Simulation summary

According to DFT (LDA), the (100) surface of BaAg2SiSe2Te2 in C2 (14.7 Å film) (remark: doubtful: the cells may differ in a second way, such as a distortion that only some of them made, so their differences needn't come from the stated change) has an ionization potential of 5.23 eV. At the revTPSS level, the point defect Cd_Ca in CaRhGe3 (calcium rhodium germanide) in I4mm, #107 (1 in 5) (remark: doubtful: it includes the strain energy of another functional's geometry) shows a ΔE_sub of 2.82 eV. At the MACE-MPA-0 (machine-learned potential) level, a (001) slab of intermetallic Fe3Co4 in I4/mmm, #139 (9.8 Å film) shows a specific surface energy of 2.51 J/m^2. According to r²SCAN+SOC, Pt3AuSb8 (platinum gold antimonide) in R-3, #148 (remark: doubtful: it includes the strain energy of another functional's geometry) has a formation energy per atom of -0.39 eV/atom.